With ωB97M-V//r²SCAN+rVV10, we obtain for Ti(OiPr)4 adsorbed on amorphous Al2O3 with 7.2 F per nm² (coverage 0.45 per nm², intact) (remark: not checked against measurements; one small patch, and a learned potential made the glass; the surface is metastable, as it has a lower form; a bond of the surface opens) a ΔE_ads (negative means binding) of -3.07 eV.

With r²SCAN+rVV10//rev-vdW-DF2, we obtain for SiH(CH₃)₃ adsorbed on the Mo(110) surface precovered with 8.0 × 10^14 Cl atoms/cm² (1.12 nm² cell) (remark: the same calculation in rev-vdW-DF2 missed its lab check on clean surfaces) a binding energy to the surface (negative if bound) of -0.39 eV.

With RPBE//rev-vdW-DF2, we obtain for Cl adatom on Cl-precovered (5.2 per nm²), Si-terminated NbSi₂(10-12) (1.53 nm² cell) (remark: the same calculation in rev-vdW-DF2 missed its lab check on clean surfaces) a binding energy to the surface (negative if bound) of -3.11 eV and a change in E_ads with respect to the pristine surface (positive = less strongly bound) of 0.11 eV.

With rev-vdW-DF2, we obtain for SiF₃I on Si-terminated HfSi(210) (b < c < a setting) (remark: this method missed its lab check) a binding energy to the surface (negative if bound) of -0.70 eV and an energy of formation from HF(g), SiH₄(g), HI(g) and H₂(g) of -5.13 eV.

With RPBE//rev-vdW-DF2, we obtain for AlClI2 adsorbed on Al/Cu-terminated θ-CuAl2(101) (remark: the same calculation in rev-vdW-DF2 missed its lab check; some starts fell apart, so it may be short-lived) a binding energy to the surface (negative if bound) of -0.92 eV and a reaction energy to form it from solid aluminum and gaseous HCl, HI and H₂ of -3.66 eV.

With optB88-vdW//rev-vdW-DF2, we obtain for adsorbed MoOCl₄ on the silicon-terminated (110) surface of Mo₃Si already bearing 5.9 CH₃ per square nanometer (1.35 nm² cell) (remark: the same calculation in rev-vdW-DF2 missed its lab check on clean surfaces; the layer rearranges into a higher form than its reference, and a lower one may exist) a binding energy to the surface (negative if bound) of -2.40 eV and a change in E_ads with respect to the pristine surface (positive = less strongly bound) of 1.10 eV.

With RPBE//rev-vdW-DF2, we obtain for Cl on TaSi₂(10-12), Si-terminated and precovered with 15.7 Si adatoms/nm² (1.53 nm² cell) (remark: the same calculation in rev-vdW-DF2 missed its lab check on clean surfaces; the surface itself rearranges; the layer rearranges into a lower form than its reference; an adsorbed state may be short-lived; the layer has a lower arrangement that the search missed; the layer is metastable) a binding energy to the surface (negative if bound) of -3.44 eV.

Calculations on CH₃ adsorbed on Ru(10-15) precovered with 1.2 chd per nm² (1.69 nm² cell, chd: 1,3-cyclohexadiene) with r²SCAN+rVV10//rev-vdW-DF2 (remark: the same calculation in rev-vdW-DF2 missed its lab check on clean surfaces) yield a binding energy to the surface (negative if bound) of -2.41 eV.